Simulation summary

Al₃CuCo [P3m1], under biaxial strain of +2% in the (112̄0) plane | DFT (PBEsol) | calculated band gap 0.00 eV
Mn₃MgTe₄ [P4̄m2] | r2SCAN meta-GGA | calculated band gap 1.98 eV
InGa₂BAs₄ [Pm], under biaxial strain of +3.6% in the (001) plane | HSE06 hybrid DFT (remark: doubtful: the step to a band edge, which was taken from another method's bands, may not hold here) | calculated band gap 0.33 eV
Ti₂Zr₃N₅ [C2/m], biaxially strained by -4.5% in the (100) plane, cell otherwise fixed | DFT (PBE) | calculated band gap 0.00 eV
CdK₂SiSe₄ [I4̄], under uniaxial strain of +0.5% in the [110] direction | HSEsol | calculated band gap 2.81 eV
Pd₂GeSi [Pmma] | r2SCAN meta-GGA | calculated band gap 0.00 eV
Ti2S2SeTe, sheet, on the lattice of Zr2S2SeTe | DFT (PBE) (remark: doubtful: the gap is so narrow that the bands may be crossed or inverted) | calculated band gap 0.06 eV
Nb2Se2STe, sheet, on the lattice of Mo2Se2STe | PW91 | calculated band gap 0.00 eV
KSbN2O8 [R-3], +3% biaxial strain in the (0001) plane, other dimensions held | PBE+D3(BJ) | calculated band gap 1.94 eV
B₂NP [Pmm2], at a pressure of 0.5 GPa | HSE06@PBE | calculated band gap 1.98 eV
VAgK₂Se₄ [Fddd], under biaxial strain of -1% in the (001) plane | DFT (PBE) | calculated band gap 0.99 eV
ZnCdS₂ [P4̄m2], ordered, space group P222 | HSE06@PBE | calculated band gap 2.35 eV